DFT results

tetragonal intermetallic MgMnPd₆ in I4mm by PET-OMat-S (machine-learned potential) → softest optical mode frequency at q = 0 (negative if unstable) 91.29 1/cm